First-principles data

monoclinic ZrO2 (space group P21/c), Y on Zr's site, charge 0, spin 1/2, about C1 symmetry, nucleus: Y with 7 O at 2.17 to 2.37 Å, part of the defect, 2.37 Å from the atom with the most spin by PBEsol on HSE06 geometries (remark: a lower, rearranged state exists; the isotropic part lacks core polarization) => isotropic hyperfine constant a of yttrium-89 2.57 MHz, axial component b of the ⁸⁹Y hyperfine tensor (where A∥ = a + 2b) 0.05 MHz
reaction Sc(acac)3* → Sc(CH3C(O)CHC(CH2)O)(acac)2* + H* on Al/Sc-terminated Al3Sc(111) precovered with 10.3 Sc per nm², 2.03 nm² cell, acac: acetylacetonate by r2SCAN+rVV10//rev-vdW-DF2 (remark: the same calculation in rev-vdW-DF2 missed its lab check on clean surfaces' barriers; the surface itself rearranges; may include the slab's own magnetism; it may split as it lands) => activation energy from the adsorbed reactant 0.64 eV
bare (0001)-oriented β-Si$_3$N$_4$ surface, N atom (bonded to 2 C and Sn; N-C 1.37 to 1.46 Å, N-Sn 2.10 Å) of intact adsorbed Sn(NMe2)4, θ = 0.67 nm⁻² by PBEsol ΔSCF on r2SCAN+rVV10 geometries (remark: not checked against measurements; the surface is metastable, as it has a lower form) => ΔE$_B$(N 1s) vs. gas-phase Sn[N(CH3)2]4 (N bonded to 2 C and Sn) 1.12 eV
CdTe (space group F-43m), in uniaxial strain normal to (110), lateral lattice held by DFT (r2SCAN) (remark: past the first instability in r2SCAN) => ΔV/V$_0$ at 18% tensile strain 18.0 %, ΔV/V$_0$ at 21% tensile strain 21.0 %, ΔV/V$_0$ at 24% tensile strain 24.0 %, ΔV/V$_0$ at 27% tensile strain 27.0 %
cubic indium phosphide (space group F$\bar{4}$3m), sodium substituting for indium, charge -1, spin 1/2, about C3v symmetry, nucleus: P with 3 In at 2.55 to 2.56 Å and 1 Na at 2.79 Å, with the most spin by hybrid DFT (HSE06) => Voronoi atomic spin population ρ 0.668 electrons, N$_s$↑ − N$_s$↓ in the atom's PAW sphere 0.012 electrons, site-projected net spin of p character (PAW sphere) 0.351 electrons
pyridine adsorbed on GaN(10-10), with one OH on each top Ga and one H on each top N, molecular adsorption, coverage 1.01 nm⁻² by HSE06-D3//r2SCAN+rVV10 (remark: not checked against measurements) => E$_{ad}$ (negative values indicate attraction to the surface) -0.69 eV
Cu (copper) (space group Fm$\bar{3}$m), cleavage through a sheet of Hf on Cu sites in the (100) plane, Hf areal density 3.92 nm⁻², i.e. 1 per 4 in-plane primitive cells, uncharged cell, interlayer spacing 1.79 Å at the cut by r2SCAN+rVV10 on r2SCAN geometries (remark: the same calculation in r2SCAN missed its lab check) => E$_{seg}$ per Hf atom (bulk → relaxed cleavage surface, negative values weaken cohesion) -0.12 eV, relaxed (W$_{sep}$ − W$_{sep}$,pure)/W$_{sep}$,pure -1.8 %
ZrN (zirconium nitride) (space group Fm$\bar{3}$m), free-standing 1.07 nm diameter [110] nanowire, alternative non-magnetic configuration, one 24-atom Zr$_{12}$N$_{12}$ unit per period by PBEsol on rescaled r2SCAN geometries (remark: not checked against measurements; another spin state competes) => G$_{ball}$/A (300 K, transport along the wire) 0.599 ×10¹⁵ S/m²
Ru(10$\bar{1}$0) surface carrying 17.4 adsorbed fluorine atoms per nm², with no termination before adsorption, reaction HF(g) → F(surface) + 1/2 H2(g), surface area of 0.92 nm² per cell by rev-vdW-DF2//r2SCAN+rVV10 (remark: r2SCAN+rVV10 missed its lab check; a rebuilt layer, which a real surface needn't reach; its electronic state is in doubt; r2SCAN+rVV10's magnetism here may be an artefact) => coverage-averaged reaction energy, 0 → this coverage -0.04 eV
CO-precovered Mo(110) (10.7 CO per nm²) with adsorbed CH$_3$CH(CH$_3$)OH, in-plane cell area 1.12 nm² by RPBE//rev-vdW-DF2 (remark: the same calculation in rev-vdW-DF2 missed its lab check on clean surfaces) => adsorption energy, with more negative values meaning stronger binding 0.12 eV
molecule of O$_2$ occupying an interstice in an amorphous oxide of Ga and Zn in the atomic ratio 5:1, charge -2, as a peroxide ion, with O bonded to Ga at 1.89 Å, and O bonded to Ga at 1.94 Å, Zn at 2.16 Å by DFT (r2SCAN) (remark: a learned potential made the glass) => d(O–O) 1.510 Å, highest harmonic LVM wavenumber of the defect in a rigid host 837 1/cm, average Bader charge of those O atoms -0.70 e
α-cristobalite SiO2(101) with 4.9 single silanols per nm², band of the rock of CH3 bonded to Ga (the higher in wavenumber of 2 such; 2 modes per cell) at the reacting site after the step Hf-O-H* + GaMe3 → Hf-O-GaMe2* + CH4 (earlier: HfCl4 binds at O-H and loses Cl as HCl, then H2O replaces the grafted group's Cl with OH, releasing HCl (three times)), 1.6 nm² cell by DFT-PBEsol (remark: not checked against measurements; the product may have lower forms) => surface-normal component of the infrared intensity per cell 41 km/mol
monoclinic hafnium oxide (space group P2$_1$/c), vacancy–strontium defect pair (V$_{\mathrm{O}}$–Sr$_{\mathrm{Hf}}$), O site surrounded by 3 Hf atoms averaging 2.08 Å away, m$_{tot}$(q = 0) = 0 μB, m$_{tot}$(q = -1) = 1 μB by hybrid DFT (HSE06) (remark: the host also self-traps holes; such values missed their lab check) => free-to-bound emission linewidth at 0 K (hole capture in charge state -1) 0.52 eV
oxygen vacancy in amorphous In–Y–O (In:Y = 5:1) by DFT (r2SCAN) (remark: a learned potential made the glass; not checked against measurements; the RPA puts such levels lower in energy; some of its traps are shallow in r2SCAN, and may ionise in a larger cell; leaves out sites that trap nothing; at some sites another trap is over 1 eV lower) => transition energy E(+2/0), standard deviation over sites 0.46 eV, standard deviation of the (+2/0) charge transition level over sites, after any downhill hop in each charge state 0.60 eV, σ of the (+2/0) transition level over sites, same site for both charge states 0.55 eV
amorphous InGaZnO_x (In/Ga/Zn molar ratio 4/2/3), In atom (bonded to 6 O; 3.46 Å from the defect) at an O vacancy holding one H (charge -1; as H on metal; the missing O was bonded to 1 In, 1 Ga and 2 Zn; nearest metals Zn at 1.6 Å, Ga at 1.7 Å, Zn at 2.0 Å, In at 2.6 Å and Zn at 3.2 Å) by HSE06 on r2SCAN geometries (remark: such values missed their lab check, which had only other elements; a learned potential made the glass; it may ionize in a larger cell; metals trap two of the electrons, and in HSE06 such forms are almost never as stable as charge +1) => ¹¹⁵In NQCC (C_Q) -174 MHz
AuAl$_2$ (purple plague) (space group Fm$\bar{3}$m), free-standing 0.59 nm diameter [100] nanowire, 9-atom Al$_6$Au$_3$ repeat unit, axial transport at 300 K by DFT (r2SCAN) (remark: not checked against measurements; partly reconstructed from the ideal cut; magnetic here, unlike the bulk, perhaps spuriously; another spin state competes; very sensitive to the Fermi level) => ballistic conductance at -0.2 eV relative to the Fermi level 2.94 G₀, ballistic conductance at -0.1 eV relative to the Fermi level 2.43 G₀, ballistic conductance at +0.1 eV relative to the Fermi level 2.14 G₀, ballistic conductance at +0.2 eV relative to the Fermi level 2.67 G₀
alpha-germanium, substitutional sulfur dopant, most stable geometry for each charge state by DD-r2SCAN => relaxation volume in charge state 0 3.2 Å^3, biaxial strain coefficient of the formation energy, (001) plane, tensile strain positive, charge state q = 0 -19 meV/%, lowest slope of formation energy vs. tensile strain among defect orientations, uniaxial stress along [110], charge 0 -53 meV/%, strain derivative of the defect formation energy for uniaxial stress along [110] (tensile strain positive), charge state 0, maximum over defect orientations 34 meV/%
a bilayer of GaSe-type GaInS2 (S-Ga-In-S from the bottom) on HfSe2 midway between AbC AccA and AbC BaaB stacking, sites lettered from the bottom, anions in capitals, strained to a common lattice by rev-vdW-DF2 (remark: not checked against measurements; sensitive to the choice of valence shells) => energy relative to AbC AccA stacking 19.36 meV per unit cell, vdW gap d$_{vdW}$ (atomic plane to atomic plane) 3.203 Å
wurtzite aluminum nitride, platinum at an interstitial site, neutral defects, 1 × 10²⁰ cm⁻³, directionally averaged by PBEsol (partly with r2SCAN force constants) + T-matrix and Boltzmann transport (remark: the same calculation in r2SCAN missed its lab check) => lattice thermal conductivity κ$_L$ at room temperature for a boundary mean free path of 20 nm 23.3 W/m-K, lattice thermal conductivity κ$_L$ at room temperature for a boundary mean free path of 100 nm 41.2 W/m-K, lattice thermal conductivity κ$_L$ at room temperature for a boundary mean free path of 1000 nm 54.7 W/m-K
tetragonal PbTiO3 (space group P4mm), interstitial Co by hybrid DFT (HSE06) (remark: a lower state may be missing; a charge may not be stable; this method missed its lab check) => minimum stable charge q$_{min}$ -1 e
an O vacancy near the interface of GeO2 on Ge(001), 2.7 Å into the amorphous GeO2 from interface 1, at a site bonded to 2 Ge by DFT (r2SCAN) (remark: one site in one model; one charge is only metastable; includes a wider rearrangement of the stack; the carrier is trapped on other atoms nearby; its rebonding leaves an atom further out short of a bond; a charge may be bound only by the small cell; the same calculation in HSE06 missed its lab check) => 0/-1 CTL with respect to the VBM of Ge 0.71 eV
RhF$_6$(ads) → RhF$_5$(ads) + F(ads) on Rh(111) at a H precoverage of 9.9 nm⁻², in-plane cell area 1.01 nm² by harmonic transition-state theory on RPBE//rev-vdW-DF2 (remark: any barrier to entering the layer is left out; may be too fast, as any rise to the separated fragments isn't counted) => log10 of the reactive sticking probability at 300 °C, assuming no blocking by the layer 0.0
interstitial Ti in amorphous LaAlO$_3$, charge state +4, E$_F$ at midgap, averaged over the lowest-energy site of each cell by DFT (r2SCAN) (remark: not checked against measurements; a learned potential made the glass) => incorporation energy with respect to bulk Ti -3.45 eV, solution energy relative to a free Ti atom -8.10 eV
Mg at the coincidence interface of Ru(0001) with Ti-terminated TiN(111), one solute atom per 1.01 nm², matched at 16:13 surface cells, rotated by 13.9°, TiN strained by 0.3% and 0.3% by DFT (r2SCAN) (remark: not checked against measurements; an idealized interface, with no sites tried inside the TiN) => segregation energy at the most stable site, relative to a substitutional site in bulk Ru (negative = favorable segregation) -0.34 eV
Ge–O bond breaking by H$_3$PO$_4$(aq) in the oxide of SiGe modeled as a Ge(OH)$_3$-OSiH$_3$ cluster, +1 explicit H₂O, etchant 1 mol/L, alternative associative pathway (not the lowest-barrier one found) by ωB97M-V/C-PCM//B3LYP-D4 (remark: this method missed its lab check) => effective activation Gibbs energy at 25 °C (maximum rise above the lowest preceding minimum, reactants included) 50.5 kJ mol⁻¹
H*-assisted removal of one ligand from Ir(acac)2* as Hacac* to leave Ir(acac)* on Ir(100), Hacac: acetylacetone (enol), acac: acetylacetonate by harmonic transition-state theory on r2SCAN+rVV10//rev-vdW-DF2 (remark: the same calculation in rev-vdW-DF2 missed its lab check on barriers; the saddle is only one stage's, and another may be higher; the barrier may be far too high, as the path may not begin at the reactant's lowest pose; DFT didn't follow the whole path; the saddle is mainly another motion than the bond's breaking) => log10 of the forward rate constant in site⁻¹ s⁻¹ at 200 °C and unit coverages -11.5, log10 of the forward rate constant in site⁻¹ s⁻¹ at 300 °C and unit coverages -7.3, log10 of the forward rate constant in site⁻¹ s⁻¹ at 400 °C and unit coverages -4.3, log10(k$_{rev}$/s⁻¹) at 300 °C, per site at unit coverages -7.3
the gas-phase protolysis SiCl4 + (CH3)2NNH2 → SiCl3NHN(CH3)2 + HCl by ωB97X-D3(BJ) => reaction entropy ΔS$_r$ (298 K, 1 bar) -13.2 J/(mol K), change in zero-point energy on reaction -13.0 kJ mol⁻¹
amorphous In-Ga oxide (In:Ga = 1:5), Ga atom (bonded to 4 O; 3.30 Å from the defect) at an O vacancy (charge 0; the missing O was bonded to 1 In and 2 Ga; nearest metals Ga at 1.3 Å, Ga at 1.8 Å, In at 2.4 Å, Ga at 3.3 Å and Ga at 3.6 Å) by HSE06 on r2SCAN geometries (remark: such values missed their lab check; a learned potential made the glass) => ⁷¹Ga quadrupolar coupling constant C_Q -20.4 MHz
HfZrO4 (space group Pc), La on Hf's site next to N on O's site, polar orthorhombic phase, Hf and Zr in alternate (001) planes, charge +1, spin 1/2, on the O site with 2 Hf and 2 Zr at a mean 2.19 Å, about C1 symmetry, nucleus: N with 1 O at 1.36 Å, 1 Hf at 2.15 Å, 1 Zr at 2.15 Å and 1 La at 2.64 Å, part of the defect and with the most spin by hybrid DFT (HSE06) (remark: this charge is never the stable one) => ¹⁴N principal hyperfine coupling constant (smallest in magnitude) -10.0 MHz, intermediate-magnitude principal value of the ¹⁴N hyperfine tensor -12.4 MHz, principal ¹⁴N hyperfine coupling constant of largest magnitude 94.9 MHz, core polarisation term of the ¹⁴N isotropic HFCC -35.3 MHz
amorphous InGaZnO_x (In/Ga/Zn molar ratio 1/2/1), O atom (bonded to 1 In, 1 Ga and 1 Zn; to 1 In, 1 Ga and 2 Zn without the defect; 2.11 Å from the defect) at an O vacancy (charge +2; the missing O was bonded to 2 In, 1 Ga and 1 Zn; nearest metals Ga at 2.1 Å, In at 2.3 Å, Zn at 2.6 Å, In at 3.1 Å and Zn at 3.3 Å) by DFT (r2SCAN) (remark: not checked against measurements; a learned potential made the glass; without the cell's charged background, about 0.2 eV higher per unit of positive charge; with the core hole its sign may differ) => O 1s binding energy shift in the initial-state approximation, relative to the O mean in the pristine film 0.53 eV, initial-state contribution to the O 1s binding energy shift, referenced to the same atom with no defect present 0.51 eV
amorphous InGaZnO_x (In/Ga/Zn molar ratio 3/1/1), In atom (bonded to 5 O; 3.82 Å from the defect) at an O vacancy (charge 0; the missing O was bonded to 2 In, 1 Ga and 1 Zn; nearest metals Ga at 1.4 Å, In at 2.0 Å, In at 2.2 Å, Zn at 2.6 Å and Ga at 3.2 Å) by LAK on r2SCAN geometries (remark: such values missed their lab check, which had only other elements; a learned potential made the glass; it may ionize in a larger cell; the sign means little, as η is near 1) => ¹¹⁵In NQCC (C_Q) 292 MHz
α-alumina (space group R$\bar{3}$c), copper–zinc defect pair (Cu$_{\mathrm{i}}$–Zn$_{\mathrm{Al}}$), most stable geometry for each charge state by DD-r2SCAN (remark: not checked against measurements) => minimum principal component of the elastic dipole tensor for q = 0 (positive = expansive) 25.6 eV, middle principal value of the elastic dipole tensor P$_{ij}$ at q = 0 (positive = expands the crystal) 25.6 eV, elastic dipole tensor, max. principal value (q = 0, > 0 for expansion) 28.0 eV